Simulation summary

Compound & Symmetry & System & Functional & Remark & Peak thermoelectric power factor per relaxation time at 300 K [×10¹⁰ W/(m K² s)] & Peak thermoelectric power factor per relaxation time at 900 K [×10¹⁰ W/(m K² s)] \\
\hline
HgCd4Te5 & R3m & holes & r2SCAN+SOC & The undoped crystal's own electrons and holes change the coefficient by 10 μV/K or more up to 10¹⁸ per cm³ at 600 K and up to 10¹⁹ at 900 K, and the second set's often at heavier doping and lower temperature too. Those values, of which some even have their sign reversed, hang on the gap, and on giving electrons and holes the same relaxation time. r2SCAN usually makes a gap too narrow. HSE06 gives these bands a gap of 0.75 eV & 3.2 & 17 \\